Calculations on an O atom (of a hydroxyl; neighbours Zn at 2.08 Å (which has 4 O), In at 2.25 Å (5 O), In at 2.39 Å (6 O); H at 1.002 Å; 1.0 Å from the defect) at interstitial H (charge -1; as a hydroxyl; nearest metals In at 2.6 Å, Zn at 2.6 Å, In at 2.6 Å, In at 2.9 Å and Zn at 2.9 Å) in amorphous ternary oxide containing indium and zinc in a mole ratio of 1 to 1 with DFT (r2SCAN) (remark: not checked against measurements; a learned potential made the glass; metals trap two of the electrons, and in HSE06 such forms are almost never as stable as charge +1; includes a lasting rearrangement of the glass; without the cell's charged background, about 0.2 eV higher per unit of positive charge; with the core hole its sign may differ) yield an O 1s BE shift (initial state only) vs. mean O BE of the defect-free film of 0.51 eV and an initial-state O 1s core-level shift (CLS) from the same atom's binding energy in the pristine structure of 0.81 eV.

With HSE06 ΔSCF, we obtain for an added O atom (bonded to 2 Si at 1.60 to 1.64 Å with an angle of 141°; 0.1 Å into the amorphous SiO2 from the interface) at an N dangling bond (backed by two Si) with O in place of the N (charge 0; 0.1 Å into the amorphous SiO2 from the interface) in a stack of nitrided SiO2 on Si0.75Ge0.25(110) strained to Si (remark: atoms' shifts narrowly missed their lab check; one small model of the interface) an O 1s binding energy shift relative to the average inside the defect-free amorphous SiO<sub>2</sub> of -1.06 eV.

With r2SCAN+rVV10, we obtain for carbon-doped Hf<sub>0.5</sub>Zr<sub>0.5</sub>O<sub>2</sub>, monoclinic P21/c polymorph, 3.12% anion-site substitution, 3.12% of O sites vacant as compensation (zero external stress, random alloy modelled by one Hf<sub>16</sub>Zr<sub>16</sub>C<sub>2</sub>O<sub>60</sub> SQS) a monoclinic cell angle of 99.4 deg and a volume per cation of 34.88 Å^3.

Calculations on a Mn_Al substitutional defect at the Σ7 (321)[-111] symmetric tilt GB in NiAl (CsCl type) (1 solute atom per 0.92 nm²) with DFT (PBEsol) (remark: not checked against measurements) yield a change in ideal work of separation per segregant atom, Rice-Wang thermodynamic model, segregant remaining at its as-fractured site (negative if embrittling) of 0.20 eV.

Calculations on a primary knock-on antimony atom in AlSb in F-43m (coordination 4 Al, 144-atom box, 0 K, recoil angle ≈3° to [100] and 52° to a PKA-to-neighbor bond vector, impact parameter b = 2.0 Å for Al 4.7 Å ahead) with r2SCAN molecular dynamics yield a highest kinetic energy reached by any atom except the primary knock-on atom after a recoil of 6.91 eV of 0.5 eV, a highest kinetic energy reached by any atom except the primary knock-on atom after a recoil of 8.29 eV of 0.9 eV, a highest kinetic energy reached by any atom except the primary knock-on atom after a recoil of 9.95 eV of 1.2 eV, a highest kinetic energy reached by any atom except the primary knock-on atom after a recoil of 11.9 eV of 0.7 eV, a highest kinetic energy reached by any atom except the primary knock-on atom after a recoil of 13.1 eV of 0.7 eV and a highest kinetic energy reached by any atom except the primary knock-on atom after a recoil of 14.3 eV of 1.4 eV.

Calculations on thermal ALD of CuAl on Al/Cu-terminated η2-CuAl(001) (axes b < c < a) from Cu(hfac)(cod), then Al(CH3)3 (doses: 10 Pa for 2 s then 100 Pa for 10 s, with 5 s purges, cod: 1,5-cyclooctadiene, hfac: hexafluoroacetylacetonate) with a mean-field microkinetic model on rev-vdW-DF2 (worse than guessing on published processes) (remark: this model missed its lab check; the precursor already loosens a ligand as it lands; the model has no sink for the precursor's carbon, so any that stays limits growth; saturation is unsure, as dense layers rebuild the surface; no growth of CuAl, with solid Al2O3 favoured; that may be false, as this functional puts deposition too far uphill; not yet steady) yield a net Al atom uptake per ALD cycle at 300 °C of 0.024 atoms/nm² and a net Cu atom uptake per ALD cycle at 300 °C of 0.00 atoms/nm².

With HSE06//r2SCAN+rVV10, we obtain for GaN(10-10) terminated by one OH per top Ga and one H per top N, loaded with 4.1 HF/nm² (0.99 nm² surface cell) (remark: a rebuilt layer, which a real surface needn't reach) a highest occupied energy level in the top half of the slab with respect to vacuum of -6.77 eV and a lowest unoccupied state in the upper half of the slab, referenced to the vacuum level of -2.97 eV.

Calculations on F at the Al/TiN coincidence phase boundary with (111) planes facing each other and Ti-terminated TiN (one impurity atom per 0.90 nm², near-coincidence match of 13:12 surface cells, in-plane rotation 16.1°, misfit accommodated by straining TiN -1.7% and -1.7%) with DFT (r2SCAN) (remark: not checked against measurements; an idealized interface, with no sites tried inside the TiN) yield a segregation energy from its most stable form, off the lattice sites beside an empty Al site, in bulk Al (negative if bound) (most stable site) of -0.79 eV.

With HISS, we obtain for an O vacancy adjacent to 2 Y atoms substituted for 2 Hf atoms near the monoclinic HfO<sub>2</sub>(001)–amorphous SiO<sub>2</sub> interface (0.7 Å from interface 1, on the monoclinic HfO<sub>2</sub> side) (remark: one site in one model; one charge is only metastable; the same calculation in HSE06 missed its lab check) a (-1/-2) charge transition level above the VBM of monoclinic HfO<sub>2</sub> of 6.78 eV.

Calculations on Sr-doped monoclinic Hf<sub>0.5</sub>Zr<sub>0.5</sub>O<sub>2</sub> (P21/c) with Sr on 6.25% of cation sites and charge-compensating vacancies on 3.12% of O sites (in-plane lattice fixed to the polar phase's (111) plane at +2% biaxial strain, most stable orientation of this phase, one Hf<sub>15</sub>Zr<sub>15</sub>Sr<sub>2</sub>O<sub>62</sub> special quasirandom structure) with r2SCAN+rVV10 (remark: not checked against measurements) yield a ΔE vs. polar Pca21 film of -3.2 meV per formula unit.

Calculations on Rh replacing Ti (Rh<sub>Ti</sub>) in rutile TiO<sub>2</sub> with hybrid DFT (HSE06) (remark: less sure for a partly filled d or f shell; the host's gap is unsure) yield a charge-state transition level (0/−) referenced to the VBM of 1.21 eV and a charge-state transition level (0/−) under the CBM of 2.21 eV.

Calculations on the H–La complex (H<sub>i</sub>–La<sub>Zr</sub>) in m-ZrO<sub>2</sub> (charge +1, spin 1/2, about C1 symmetry, nucleus: Zr with 7 O at 2.03 to 2.45 Å, 2.06 Å from the atom with the most spin) with hybrid DFT (HSE06) (remark: a lower, rearranged state exists; the isotropic part is numerically unsure by about 3 MHz; the isotropic part lacks core polarization) yield a zirconium-91 principal hyperfine coupling (smallest in magnitude) of 12.8 MHz, a zirconium-91 principal hyperfine coupling (intermediate in magnitude) of 14.4 MHz and a largest-magnitude principal value of the ⁹¹Zr hyperfine tensor of 16.2 MHz.

With RPBE//rev-vdW-DF2, we obtain for the reaction Al(N(CH3)2)2(Cp)* → Al(N(CH3)2)2* + (Cp)* on Al-terminated D023-ZrAl3(110) a transition-state energy relative to the adsorbed reactant of 0.42 eV and an apparent activation energy relative to the gas-phase reactant of -0.68 eV.

Calculations on gaseous FeH2 (name: iron dihydride) with binary-encounter-Bethe (BEB) theory on G0W0 levels//ωB97X-D3(BJ) (remark: not checked against measurements) yield a σ<sub>ion</sub> (total, electron impact, 12 eV) of 0.399 Å², a σ<sub>ion</sub> (total, electron impact, 15 eV) of 1.22 Å², a σ<sub>ion</sub> (total, electron impact, 20 eV) of 2.43 Å², a σ<sub>ion</sub> (total, electron impact, 30 eV) of 3.81 Å², a σ<sub>ion</sub> (total, electron impact, 50 eV) of 4.72 Å² and a σ<sub>ion</sub> (total, electron impact, 70 eV) of 4.87 Å².

With CCSD(T)//ωB97X-D3(BJ), we obtain for gaseous OsF5 (name: osmium pentafluoride) (remark: not checked against measurements) an adiabatic IE of 11.29 eV, an electron affinity (vertical) of 3.60 eV, an EA_adiab of 4.23 eV and a vertical detachment energy (VDE) of the anion of 4.98 eV.

Calculations on the reaction S-H* + Si2Cl6 → S-Si(SiCl3)Cl2* + HCl (first ligand exchange; SiCl3 = trichlorosilyl) on Ge(100)-(2×1) with SH-Ge-Ge-H dimers, all oriented the same way along the row (1.28 nm² surface cell) with transition-state theory on ωB97M-V//r2SCAN+rVV10 (remark: r2SCAN+rVV10 missed its lab check on barriers) yield a log10 of the surface reaction rate constant in s⁻¹, starting from the adsorbed state, at 300 °C of 4.2 and a log10 of the surface reaction rate constant in s⁻¹, starting from the adsorbed state, at 400 °C of 5.3.

Calculations on wurtzite AlN alloyed with Zn and Zr at 16.7% and 16.7% of the cation sites, respectively (biaxially strained (-1%) (0001) film, single Al<sub>32</sub>Zn<sub>8</sub>Zr<sub>8</sub>N<sub>48</sub> SQS, coherent polarization reversal through the layered hexagonal phase) with r2SCAN+rVV10 (remark: not checked against measurements) yield a barrier height for polarization switching of 377.0 meV per formula unit, an energy difference between the reversed and initial states at fixed dopant positions of -8.1 meV per formula unit and a half of the polarisation reversal 2P_s along the c-axis of 124.6 μC cm⁻².

With PBEsol ΔSCF on r2SCAN geometries, we obtain for a vacancy of O next to interstitial H in MgO in Fm-3m (charge +1, atom: Mg with 5 O at 2.02 to 2.08 Å, 2.2 Å from the defect) (remark: such values missed their lab check, which had only other elements; the H fills the vacancy; the frozen core may make Mg's shifts 10 to 20% too large) a Mg 2p core-level binding energy shift from the defect-free crystal of 0.57 eV.

With DFT (r2SCAN), we obtain for interstitial hydrogen near the SiO<sub>2</sub>/Si(111) heterointerface (site in a-SiO<sub>2</sub> at 0.8 Å from interface no. 2, bound to 1 O in the +1 state and to 1 Si in the -1 state) (remark: one site in one model; the same calculation in HSE06 missed its lab check) a defect level (+1/-1) above E<sub>V</sub> of silicon of 0.44 eV.

Calculations on H_i in a-In-Ga-Zn-O (In:Ga:Zn = 5:1:6) (number of atoms: 162, sample index: 6) with HISS (remark: a learned potential made the glass; the activation energy is too high, to judge by measurements) yield an effective long-range hopping barrier with the deepest site as energy zero, charge +1 of 1.05 eV.

With ωB97M-V/C-PCM//B3LYP-D4, we obtain for the NH<sub>3</sub>-facilitated splitting of the Si–N linkage of Si(NH<sub>2</sub>)(OH)<sub>2</sub>-NHSiH<sub>3</sub> (a molecular model of silicon nitride) by water in aqueous media (associative pathway, 3 additional explicit waters, etchant concentration 1 mol/L) (remark: this method missed its lab check) a G(TS4) − G(separated reactants) for H transfer at 25 °C of 48.6 kJ/mol, a Gibbs free energy of the fourth intermediate (adduct) relative to the separated reactants at 25 °C of 29.8 kJ/mol and a Gibbs free energy of the product complex relative to the separated reactants at 25 °C of 1.6 kJ/mol.

Calculations on an O atom (in C2H7O3Sn; bonded to H and Sn) of the adsorbed product of the step O-Sn(OMe)3* + H2O → O-Sn(OH)(OMe)2* + MeOH (earlier: Sn(OMe)4 monomer binds at O-H and loses OMe as MeOH) on hydroxylated wurtzite ZnO(0001), with 5.6 bridging OH per nm² (coverage 0.92 per nm²) with r2SCAN ΔSCF on r2SCAN+rVV10 geometries (remark: not checked against measurements; the slab has an unscreened polarization field; the product may have lower forms) yield an O 1s core-level shift with respect to O bound to 2 H atoms in gaseous H<sub>2</sub>O of -4.96 eV, an initial-state contribution to the O 1s core-level shift relative to O bonded to 2 H in gas-phase H<sub>2</sub>O of -1.87 eV and a final-state term of ΔBE(O 1s) vs. gas-phase H<sub>2</sub>O (reference O bonded to 2 H) of -3.09 eV.

With DFT (PBEsol), we obtain for the band of the symmetric C-H stretch of CH3 bonded to Si (2 modes per cell) at the reacting site after the step SiMe3Cl → SiMe3* + Cl* on bare α-Al2O3(0001) (1.4 nm² cell) (remark: not checked against measurements; other bonds also changed, which the equation doesn't show; the product may have lower forms; rough, from few k-points) a total in-plane IR intensity per cell (both components added) of 24 km/mol.

Calculations on an adlayer of TiCp on Si/Ti-terminated Ti5Si3(0001) (surface cell area 1.44 nm²) with rev-vdW-DF2 (remark: the program warned about an electronic state) yield a surface work function at 0.7 adsorbates/nm² of 4.30 eV, an adsorbate Bader charge, averaged over the adlayer, at 0.7 adsorbates/nm² of 0.72 e, a surface work function at 1.4 adsorbates/nm² of 3.96 eV and a surface work function at 2.8 adsorbates/nm² of 3.84 eV.